Computed values

orthorhombic Ba2CuO3 [Immm] / TM / density of states within about 0.4 eV of the Fermi level: 0.129 states/eV per atom
rhombohedral Ag2RuBr6 [R-3], two-dimensional structure, 1-layer / r2SCAN+D3(BJ) / calculated band gap: 0.00 eV
hexagonal CoNb3S6 [P6_322], Cd substituting for Co, substitution level 1/4 / r2SCAN meta-GGA / lattice constant a: 5.781 Å / lattice constant c: 12.12 Å / mean distance from the doped site to its 6 nearest neighbours: 2.674 Å / change in volume per atom: 4.692 %
trigonal Ga8TeSe4S3 [P3m1] / DFT-LDA / calculated gap between filled and empty levels: 0.180 eV / calculated widest gap near the Fermi level: 0.218 eV
trigonal Pb2CdSTe2 [P-3m1], (11-20) surface plane, 13.0 Å thick film / HSE06 hybrid DFT (remark: doubtful: the cells may differ in a second way, such as a distortion that only some of them made, so their differences needn't come from the stated change) / ionization energy: 5.17 eV
cubic SrTiO3 [Pm-3m], C substituting for O, 1 in 24 / DFT (PBEsol) / net spin moment of the cell: 2 μB / largest spin moment on one atom: 0.929 μB
Na6CdGe2 [C2/m], In substituting for Cd, 1 in 4 / DFT-LDA / density of states within about 0.4 eV of the Fermi level: 0.238 states/eV per atom
G-phase Ti6Ni7Al16, neutral Ni vacancy (site 1 of 2), 29-atom supercell, referenced to the pure elements / BEEF-vdW / formation energy: 1.68 eV
CoPt3Al4 [Im-3m] / DFT-LDA / density of states within about 0.4 eV of the Fermi level: 0.505 states/eV per atom / spin polarisation near the Fermi level: -15.45 % / largest spin moment on one atom: 0.602 μB
alpha-As2Se3, Sb substituting for Se (site 2 of 3), substitution level 1/24 / PET-OMat-S (machine-learned potential) (remark: doubtful: it includes the strain energy of another functional's geometry) / substitution energy: 1.13 eV
hexagonal Mg2PdAl [P6_3/mmc], (0001) surface plane, 4.3 Å thick film / r2SCAN meta-GGA / mean distance to the nearest neighbour: 2.641 Å / distance between the film's outermost nuclei: 2.748 Å / shortest distance between two atoms: 2.533 Å
orthorhombic Rh5CuAl6 [Immm], (001) surface plane, 19.1 Å thick film / r2SCAN+rVV10+SOC / work function: 4.86 eV